Simulation summary

Crystal  Symmetry  Case  Theory  Remark  Result
Si2N2O  Cmc21  B on Si's site next to N on O's site, in its lowest form at each charge  HSE06  the supercell may bias an open shell's anisotropy; not checked against measurements  P_min (q = 0), lowest principal value of the elastic dipole tensor Pij (P > 0 for expansion) -6.6 eV; middle principal value of the elastic dipole tensor Pij at q = 0 (positive = expands the crystal) -5.3 eV; elastic dipole tensor, max. principal value (q = 0, > 0 for expansion) -4.1 eV
c-indium(III) oxide  -  Si_In-N_O pair, minimum-energy configuration at every charge state  DD-r2SCAN  the supercell may bias an open shell's anisotropy; not checked against measurements  minimum principal component of the elastic dipole tensor, charge state +3, Fermi level at the valence band maximum (positive for expansion) -7.0 eV; elastic dipole P_mid (intermediate eigenvalue, positive for outward expansion of the crystal), charge +3, EF = VBM -0.8 eV; highest principal component of the elastic dipole tensor, P_max (charge state +3, Fermi level at the valence band maximum, positive for expansion of the host) 6.8 eV
cubic scandia  -  V_Sc-Ga_Sc pair, most stable configuration on the diffusion path  HSE06  a rival form or path lies close; not checked against measurements  minimum principal component of the elastic dipole tensor, charge state -3, Fermi level at the valence band maximum (positive for expansion) 4.8 eV; elastic dipole P_mid (intermediate eigenvalue, positive for outward expansion of the crystal), charge -3, EF = VBM 5.5 eV; highest principal component of the elastic dipole tensor, P_max (charge state -3, Fermi level at the valence band maximum, positive for expansion of the host) 10.9 eV
4H-silicon carbide  No. 186  vanadium substituting for Si, minimum-energy configuration at every charge state  r2SCAN  not checked against measurements  minimum principal component of the elastic dipole tensor, charge state +1, Fermi level at the valence band maximum (positive for expansion) -0.3 eV; elastic dipole P_mid (intermediate eigenvalue, positive for outward expansion of the crystal), charge +1, EF = VBM 4.9 eV; highest principal component of the elastic dipole tensor, P_max (charge state +1, Fermi level at the valence band maximum, positive for expansion of the host) 4.9 eV
rutile tin dioxide  -  Ga_Sn-Ga_Sn pair, minimum-energy configuration at every charge state  DD-r2SCAN  the pair may not be bound; not checked against measurements  minimum principal component of the elastic dipole tensor, charge state -2, Fermi level at the valence band maximum (positive for expansion) -16.1 eV; elastic dipole P_mid (intermediate eigenvalue, positive for outward expansion of the crystal), charge -2, EF = VBM -9.2 eV; highest principal component of the elastic dipole tensor, P_max (charge state -2, Fermi level at the valence band maximum, positive for expansion of the host) -9.0 eV
quartz (silica)  No. 154  Hf_Si-Hf_Si pair, minimum-energy configuration at every charge state  DD-r2SCAN  the supercell may bias an open shell's anisotropy; not checked against measurements  minimum principal component of the elastic dipole tensor, charge state -1, Fermi level at the valence band maximum (positive for expansion) 4.9 eV; elastic dipole P_mid (intermediate eigenvalue, positive for outward expansion of the crystal), charge -1, EF = VBM 10.9 eV; highest principal component of the elastic dipole tensor, P_max (charge state -1, Fermi level at the valence band maximum, positive for expansion of the host) 17.8 eV
monoclinic zirconium dioxide  No. 14  Y_Zr-Mg_Zr pair, minimum-energy configuration at every charge state  r2SCAN  the pair may not be bound; not checked against measurements  minimum principal component of the elastic dipole tensor, charge state -3, Fermi level at the valence band maximum (positive for expansion) 5.4 eV; elastic dipole P_mid (intermediate eigenvalue, positive for outward expansion of the crystal), charge -3, EF = VBM 5.9 eV; highest principal component of the elastic dipole tensor, P_max (charge state -3, Fermi level at the valence band maximum, positive for expansion of the host) 19.9 eV
baddeleyite-type hafnia  -  V_O-Y_Hf pair, minimum-energy configuration at every charge state  HSE06  not checked against measurements  minimum principal component of the elastic dipole tensor, charge state -1, Fermi level at the valence band maximum (positive for expansion) 1.9 eV; elastic dipole P_mid (intermediate eigenvalue, positive for outward expansion of the crystal), charge -1, EF = VBM 5.0 eV; highest principal component of the elastic dipole tensor, P_max (charge state -1, Fermi level at the valence band maximum, positive for expansion of the host) 10.8 eV